PtLi2H2 (space group Immm) was studied in HSE06+SOC, where its n_i(300 K) equals 1.2e+21 cm⁻³, its n_i(600 K) equals 1.2e+21 cm⁻³ and its n_i(900 K) equals 1.3e+21 cm⁻³. Within r2SCAN, Y2TeO6 (space group P212121) (calculated at 600 K) is found to have a frequency at which the normalised accumulated lattice thermal conductivity for 100 nm crystallites reaches 50% of 63 cm^-1 and a frequency at which the normalised accumulated lattice thermal conductivity for 100 nm crystallites reaches 90% of 160 cm^-1.